{"formula": "CrLiTe₂", "sg": "P-3m1", "xc": "r2SCAN meta-GGA", "density [g/cm³]": 5.54, "energy above competing phases [meV/atom]": -17, "cohesive energy [eV/atom]": 3.15}
{"formula": "ClCuSe₂", "sg": "I2₁2₁2₁", "xc": "r2SCAN+rVV10", "density [g/cm³]": 4.37, "energy above competing phases [meV/atom]": 17, "cohesive energy [eV/atom]": 3.07}
{"formula": "NaCrF4", "sg": "P-421m", "xc": "r2SCAN meta-GGA", "density [g/cm³]": 3.40, "energy above competing phases [meV/atom]": 7, "cohesive energy [eV/atom]": 4.44}
{"formula": "AsCuK₂", "sg": "Cmcm", "xc": "r2SCAN+rVV10", "density [g/cm³]": 3.32, "energy above competing phases [meV/atom]": -27, "cohesive energy [eV/atom]": 2.70}
{"formula": "CrB-type strontium monogermanide", "sg": "Cmcm", "xc": "DFT (PBE)", "density [g/cm³]": 4.54, "energy above competing phases [meV/atom]": -44, "cohesive energy [eV/atom]": 3.30, "states at Fermi level [per eV per atom]": 0.34}
{"formula": "Br₇Cs₃Sn₂", "sg": "I4/mmm", "xc": "r2SCAN meta-GGA", "density [g/cm³]": 3.95, "energy above competing phases [meV/atom]": 5, "cohesive energy [eV/atom]": 2.96}
{"formula": "Er3Cu3Sb4", "sg": "I-43d", "xc": "r2SCAN meta-GGA", "density [g/cm³]": 9.15, "energy above competing phases [meV/atom]": 3}
{"formula": "BaBr₄Zn", "sg": "I4₁/amd", "xc": "r2SCAN+rVV10", "density [g/cm³]": 3.96, "energy above competing phases [meV/atom]": 47, "cohesive energy [eV/atom]": 3.38}